HSE run on PtTh2N2 (P-3m1, #164) finished: computed energy gap = 0.94 eV
r²SCAN run on Ca17CuMo5ReO36 (P1, #1) finished: volume per atom = 13.8 Å3/atom
r²SCAN run on Sc9Ti3N13 (R3, #146) finished: mass density = 4.29 g/cm3, decomposition energy ΔEd (compound minus competing phases) = 41 meV atom⁻¹, cohesive energy Ec = 6.51 eV/atom
r²SCAN run on BaAlSiO4F (P2_1/c, #14) finished: G = 32 GPa, tensile modulus = 83 GPa